Calculated properties

Ni4PdPt4Fe3 (Pm, No. 6), neutral Ni-site vacancy (next to 4 Fe, 2 Ni, 2 Pd and 4 Pt), 24-atom supercell
functional: HSE
mean density of states in a window of roughly ±0.4 eV centred on EF: 0.293 states/eV per atom
electron spin polarization in an energy window around EF: -28.72 %
total magnetization of the cell: 31.76 μ_B
maximum atom-resolved spin moment: 3.704 μ_B

PbBa2Br3I3 (P-62m, No. 189)
functional: PET-OMat-S+D3(BJ) (machine-learned potential)
remark: doubtful: the cell and its end members may not have kept one structure
alloy formation enthalpy from the P-62m parent compounds BaBrI and PbBrI: 9.360 meV atom⁻¹

SnAgNi2, (100) surface slab, ~9 Å thick ({0001} of the parent hexagonal lattice)
functional: HSE12
mean density of states in a window of roughly ±0.2 eV centred on EF: 0.386 states/eV per atom

Y2CS (R-3m, No. 166), P at the C position, on 1 of 7 sublattice sites
functional: r2SCAN+D3(BJ)
calculated occupied-unoccupied gap: 0.000 eV

MoSi2C3 (P6_3mc, No. 186), neutral antisite C on the Si sublattice (site 1 of 2), 48-atom supercell
functional: HISS
mean density of states in a window of roughly ±0.4 eV centred on EF: 0.204 states/eV per atom

ε-InSe (P-6m2, No. 187), two-dimensional structure, 1-layer
functional: LDA
VBM depth below vacuum: 6.1 eV

WMo3S2Se6 (Pm), V substituting for Mo (site 2 of 3), 1 in 6
functional: rVV10
remark: doubtful: the moment doesn't fit the electron count, so bands are partly filled on this k-mesh
total magnetization of the cell: 0.656 μ_B
maximum atom-resolved spin moment: 0.285 μ_B

TaZr2Se6 (C2/m, No. 12), two-dimensional structure, 1-layer
functional: SevenNet-l3i5 (machine-learned potential)
remark: doubtful: it includes the strain energy of another functional's geometry
formation enthalpy: -1.1 eV/atom

Mn6Co5Pt (Immm), (001) surface, 18.2 Å film
functional: GGA-PBEsol
surface formation energy: 2.8 J/m^2

Ge2Sn3SiC6 (P1, No. 1)
functional: HSE
remark: doubtful: it includes the strain energy of another functional's geometry
formation enthalpy: 0.8 eV/atom

MgBaSiS4 (P2_1/m, No. 11), Sb at the Mg position, on 1 of 4 sublattice sites
functional: DD-r2SCANH
remark: doubtful
calculated largest energy gap near the Fermi level: 2.190 eV

Sn2Pb2SSe3 (P4mm, No. 99), (110) face, 14.9 Å thick film
functional: LDA
VBM depth below vacuum: 4.3 eV

Ga3NPAs (Imm2, No. 44)
functional: r²SCAN
formation enthalpy: -0.3 eV/atom

HfSc2Ca3As6 (C2/m, No. 12), neutral Sc-site vacancy, 36-atom supercell
functional: GGA-PBEsol
mean density of states in a window of roughly ±0.4 eV centred on EF: 0.214 states/eV per atom

Zn3Al2Sn3N8 (Pm), Ge substituting for Sn (site 1 of 3), 1 in 6
functional: HSE
mean density of states in a window of roughly ±0.4 eV centred on EF: 0.066 states/eV per atom

B11 TiAg (P4/nmm), (101) surface, 13.5 Å film
functional: r²SCAN
surface formation energy: 1.8 J/m^2

HgK2GeSe4 (I-42m, No. 121), (100) face, 11.9 Å thick film
functional: BLYP
VBM depth below vacuum: 5.0 eV

CdTi2C (P6_3/mmc, No. 194), neutral O at an interstitial site, 32-atom supercell
functional: HSE
mean density of states in a window of roughly ±0.4 eV centred on EF: 0.388 states/eV per atom

In2AlNP2 (Imm2), (010) surface, 3.9 Å film
functional: HISS
calculated lowest direct band-gap energy E_dir: 1.663 eV

Pd6BaSi4 (P-6m2, No. 187), neutral interstitial Si, 33-atom supercell
functional: HISS
mean density of states in a window of roughly ±0.4 eV centred on EF: 0.301 states/eV per atom

MoMn2Al (Fm-3m), (110) surface, 6.2 Å film
functional: GGA-PBEsol
surface formation energy: 2.7 J/m^2

UFe2Si2 (I4/mmm), (100) surface, 3.9 Å film
functional: vdW-DF-cx+SOC
mean density of states in a window of roughly ±0.2 eV centred on EF: 0.888 states/eV per atom
maximum atom-resolved spin moment: 0.000 μ_B

Al2GeSe (I-42d, No. 122), (110) face, 8.1 Å thick film
functional: r2SCAN+rVV10
VBM depth below vacuum: 5.2 eV

Pt2MnSe6, P at the Se position (next to 1 Mn and 2 Pt) in a sheet, on 1 of 18 sublattice sites
functional: GGA-PBEsol
WF: 5.2 eV

AlCoMnB2 (Amm2, No. 38)
functional: r²SCAN
remark: without LO-TO splitting
highest optical phonon frequency at Γ: 899 cm^-1

GaIn6Ca (P4/mmm, No. 123), neutral In-site vacancy (site 1 of 2), 32-atom supercell
functional: HSE
mean density of states in a window of roughly ±0.4 eV centred on EF: 0.410 states/eV per atom

HfTi2CrC4 (C2/m)
functional: GGA-PBEsol
mean density of states in a window of roughly ±0.2 eV centred on EF: 0.434 states/eV per atom
electron spin polarization in an energy window around EF: 39.36 %
shear modulus (VRH average): 175.6 GPa
E_Hill: 427.8 GPa
maximum atom-resolved spin moment: 1.093 μ_B
Poisson's ratio (Voigt–Reuss–Hill average): 0.218

MgKSbBr6 (P312, No. 149)
functional: r²SCAN
shear modulus (VRH average): 6.23 GPa
E_Hill: 16.35 GPa
C11: 32.20 GPa
C12: 16.99 GPa
C13: 9.98 GPa
C33: 12.82 GPa

rhombohedral GaLaO3, Nb at the La position, on 1 of 6 sublattice sites
functional: r²SCAN
total magnetization of the cell: 2 μ_B

Sn3GaSc2, (001) surface slab, around 8 Å in thickness, indices relative to the ordered structure's axes, outermost Sn exchanged for Ge
functional: GGA-PBEsol
remark: doubtful
mean density of states in a window of roughly ±0.2 eV centred on EF: 0.912 states/eV per atom

Ba2VS4 (I4/mmm), Fe substituting for V, 1 in 5
functional: GGA-PBEsol
remark: doubtful
substitution energy: 2.1 eV

stannite Cu2HgSiTe4 (I-42m), Ag substituting for Hg, 1 in 5
functional: HSE
remark: doubtful
substitution energy: 0.4 eV